Calculated properties

Formula; Symmetry; Functional; Magnetisation [T]; Spin polarisation at Fermi level [%]
La6Au2N; P21/c; DFT (r2SCAN); 0.028; 3